{"formula": "wurtzite polymorph of Al0.67Sc0.33N with P substituting for 2.08 of every 100 anions", "case": "no applied stress, one SQS realization with cell contents Al32Sc16PN47", "xc": "HSE06 hybrid DFT", "remark": "this method missed its lab check", "computed Eg (counting any defect levels) [eV]": 3.85}
{"formula": "In-substituted wurtzite GaN (8.33% cation-site substitution)", "case": "(0001) film, biaxial strain ε = +2%, one quasi-random cation arrangement in a Ga44In4N48 cell", "xc": "DFT (PBEsol)", "remark": "the same calculation in HSE06 missed its lab check", "computed Eg (counting any defect levels) [eV]": 1.40}
{"formula": "Mg/Ta co-substituted wurtzite AlN with cation-site fractions of 25% Mg and 12.5% Ta", "case": "Al30Mg12Ta6N48 SQS (one configuration), (0001) film strained biaxially by +3%, homogeneous +P to -P or reverse switching through the layered hexagonal structure", "xc": "HSE06 on r²SCAN+rVV10 geometries", "computed Eg (at the transition state) [eV]": 1.75}
{"formula": "Al-doped rutile TiO2 with 1 Al replacing Ti and 1 interstitial H per 8 formula units", "case": "film orientation: (001), biaxial strain: 0%, space group: P1, configuration: lowest in energy found", "xc": "HSE06 on r²SCAN+rVV10 geometries", "remark": "not checked against measurements", "computed Eg [eV]": 3.72}
{"formula": "rutile TiO2", "case": "(001) epitaxial film at a biaxial misfit strain of -2%, P42/mnm phase", "xc": "DD-PBE0 on r²SCAN+rVV10 geometries", "remark": "not checked against measurements", "computed Eg [eV]": 3.02}
{"formula": "La-doped, O-deficient tetragonal Hf0.5Zr0.5O2 (P42/nmc) with La on 18.8% of cation sites and compensating vacancies on 4.69% of O sites", "case": "no applied stress, one SQS realization with cell contents Hf13Zr13La6O61", "xc": "HSE06 on r²SCAN+rVV10 geometries", "remark": "not checked against measurements; the tetragonal cell is distorted, and is tetragonal only on average; nearer to cubic than to tetragonal", "computed Eg (counting any defect levels) [eV]": 5.15}
{"formula": "WSe2 multilayer (N = 4) with the atomic-plane sequence AbA CaC AbA BcB", "case": "bottom-up stacking notation, uppercase anions", "xc": "HSE06 on r²SCAN+rVV10 geometries", "remark": "not checked against measurements", "computed Eg [eV]": 1.69}
{"formula": "polar orthorhombic (Pca2_1) ZrO2, Sn on 3.12% of cation sites, uncompensated O vacancies on 3.12% of O sites", "case": "no applied stress, one SQS realization with cell contents Zr31SnO62", "xc": "DFT-LDA", "remark": "not checked against measurements", "computed Eg (counting any defect levels) [eV]": 1.50}
{"formula": "indium-doped GaN, hexagonal BN-like polymorph with planarity enforced, 33.3% cation-site doping", "case": "epitaxially strained to the (0001) plane of the wurtzite phase at +1% biaxial strain, single Ga32In16N48 SQS", "xc": "HSE06 on r²SCAN+rVV10 geometries", "remark": "this method missed its lab check", "computed Eg (counting any defect levels) [eV]": 2.29}
{"formula": "antipolar Pbca-ZrO2 with 12.5% of the host cations replaced by lutetium and 12.5% by tantalum", "case": "no applied stress, one SQS realization with cell contents Zr24Lu4Ta4O64", "xc": "HSE06 on r²SCAN+rVV10 geometries", "remark": "not checked against measurements", "computed Eg (counting any defect levels) [eV]": 5.07}
{"formula": "(La, Ta) co-doped monoclinic ZrO2 (P21/c) with 3.12% La and 3.12% Ta on the cation sites", "case": "no applied stress, one SQS realization with cell contents Zr30LaTaO64", "xc": "r2SCAN meta-GGA", "remark": "not checked against measurements", "computed Eg (counting any defect levels) [eV]": 4.03}
{"formula": "tetragonal ZrO2 (P42/nmc)", "case": "polar-phase (011) in-plane lattice, ε∥ = -1%, this phase in its lowest-energy epitaxial orientation", "xc": "r²SCAN+rVV10", "remark": "not checked against measurements", "computed Eg [eV]": 4.60}
{"formula": "rock salt-type AlN:Ca,Si (8.33% Ca, 8.33% Si, relative to all cations)", "case": "no applied stress, one SQS realization with cell contents Al40Ca4Si4N48", "xc": "DFT-LDA", "remark": "the same calculation in HSE06 missed its lab check", "computed Eg (counting any defect levels) [eV]": 3.70}
{"formula": "zincblende Al0.75Sc0.25N with 18.8% Si and 6.25% charge-compensating vacancies on the cation sublattice", "case": "no applied stress, one SQS realization with cell contents Al24Sc12Si9N48", "xc": "DFT (PBEsol)", "remark": "the same calculation in HSE06 missed its lab check", "computed Eg (counting any defect levels) [eV]": 1.94}
{"formula": "Dy-doped, O-deficient tetragonal Hf0.5Zr0.5O2 (P42/nmc) with Dy on 12.5% of cation sites and compensating vacancies on 3.12% of O sites", "case": "no applied stress, one SQS realization with cell contents Hf14Zr14Dy4O62", "xc": "HSE06 on r²SCAN+rVV10 geometries", "remark": "not checked against measurements; the tetragonal cell is distorted, and is tetragonal only on average; nearer to cubic than to tetragonal; 4f levels left out", "computed Eg (counting any defect levels) [eV]": 5.59}
{"formula": "Mg/O co-substituted B1-GaN (Mg on 4.17% of cation sites, O on 4.17% of anion sites)", "case": "no applied stress, one SQS realization with cell contents Ga46Mg2N46O2", "xc": "r2SCAN meta-GGA", "remark": "the same calculation in HSE06 missed its lab check", "computed Eg (counting any defect levels) [eV]": 1.20}